AsCaHSr (space group Pmmm) by DFT-PBEsol → formation energy referenced to the P4/mmm phases of Sr2AsH and Ca2AsH 23.00 meV atom⁻¹